First-principles data

Compound; Space group; Case; Method; Remark; net magnetization [Bohr magnetons per atom]
PdRu6Sn4; P3m1, #156; pressurized to 3 GPa; r2SCAN; -; 0.34
Fe2Ni; Immm, #71; under biaxial strain of +1% in the (010) plane; PBEsol; -; 1.94
V8O15; P-1; +2.25% uniaxial strain along [010], other dimensions held; HSE06; -; 0.43
Na2RuBr6; R-3, #148; -; HSE06; -; 0.22
GdAgSe2; I4_1md, #109; -; HSE06; -; 1.75
rhenium(VI) chloride; P-31m, #162; under biaxial strain of +2% in the (0001) plane; rev-vdW-DF2; -; 0.14
LaCo; P6_3/mmc, #194; -; LDA; doubtful: the run may have ended in a false, metastable or unconverged electronic or spin state; 0.00
CdCo7O8; P3m1, #156; -; r2SCAN; not the ground state; 1.31